Computed values

Task: estimate the r2SCAN result for cubic Zr$_6$PtZn (Pm$\bar{3}$, no. 200).
Answer: volume 20.4 A^3/atom

Q: What does PBEsol+DMFT give for KPd2P2 (I4/mmm)?
A: The maximum dynamically screened moment of a d shell in the paramagnetic state is 0.031 μ_B, the max. instantaneous d moment is 0.828 μ_B and the m*/m$_{band}$ is 1.022.